Calculated properties

orthorhombic Mg$_{2}$Cd$_{3}$TeS$_{4}$ (space group Cmc2$_{1}$) / HSE06 / calculated smallest direct gap 2.53 eV
(11$\bar{3}$)-oriented monoclinic Mn$_{2}$Fe$_{3}$ surface (space group C2/c) / r2SCAN / work function 4.0 eV